Calculated properties

an orthorhombic (Pca2_1) Hf0.5Zr0.5O2(001) ferroelectric capacitor with Mo(110) electrodes at zero bias (8 cation planes thick, ordered alloy, bcc Mo strained to fit the film, single domain, polarization counted from cubic fluorite, with Ge in place of all the outermost cations at its top interface, polarized toward the top interface) was studied in LDA on r2SCAN+rVV10 geometries (remark: the same calculation in HSE06 missed its lab check; an interface reacted), where its electron barrier height for polarization directed away from the interface equals 1.24 eV, its electron SBH at the interface on the head side of the polarization vector equals 0.87 eV, its depth of the valence-band maximum below the electrode Fermi level (P away from the interface) equals 2.72 eV and its hole barrier height for polarization directed toward the interface equals 3.08 eV.

Within RPBE//rev-vdW-DF2, Si2Cl6(ads) → SiCl2SiCl3(ads) + Cl(ads) on Si-terminated TaSi2(10-12), CH3O-precovered at 6.5 nm⁻² (surface cell area 1.53 nm²) (remark: the surface itself rearranges; the barrier may be too low, as DFT didn't follow the whole path; the reactant is unbound in this method, so this means little) is found to have an ETS − EIS, with the adsorbed reactant as initial state of 1.84 eV.